| crystal | case | functional | remark | overall free-energy barrier ΔG‡ (25 °C, largest climb from the reactants or any earlier minimum) [kJ mol⁻¹] | base-10 logarithm of the per-bond Eyring rate in s⁻¹ at 25 °C and a pre-associated etchant concentration of 1 mol L⁻¹ |
|---|---|---|---|---|---|
| Si(OH)₃–CH₃ + HF·H₃O⁺ (aqueous Si–C cleavage, low-k OSG cluster model) | 3 more waters included explicitly, 1 mol dm⁻³ etchant with its components already associated, proceeds associatively | ωB97M-V/SMD//B3LYP-D4 | this method missed its lab check | 157.7 | -14.8 |